PBEsol predicts that neutral interstitial Cu in ordered Hg0.5Zn0.5S in #186 (cell size N_atoms = 32) has a max. displacement of host atoms of 0.174 Å. rev-vdW-DF2 gives the neutral Se self-interstitial in 2H-WSe2 (+0.5% biaxial strain in the (0001) plane, 24-atom supercell) a max. displacement of host atoms of 0.334 Å. LDA predicts that the neutral B self-interstitial in Mo2CB in #166 (cell size N_atoms = 28) has a max. displacement of host atoms of 0.287 Å. PBE predicts that a neutral O interstitial in rock-salt CsF in Fm-3m (32-atom cell) has a max. displacement of host atoms of 0.740 Å. rVV10 gives the neutral Sb self-interstitial in GeSb2Se2Te2 in #160 (cell size N_atoms = 28) a max. displacement of host atoms of 1.010 Å. PBEsol predicts that the neutral N self-interstitial in TaNb2N3 in #187 (cell size N_atoms = 24) has a max. displacement of host atoms of 0.670 Å. rev-vdW-DF2 predicts that neutral interstitial Li in Pb2SnO3 in #11 (cell size N_atoms = 24) has a max. displacement of host atoms of 0.432 Å. rev-vdW-DF2 gives neutral interstitial Li in ordered MoS1.5Te0.5 in #156 (cell size N_atoms = 36) a max. displacement of host atoms of 1.459 Å.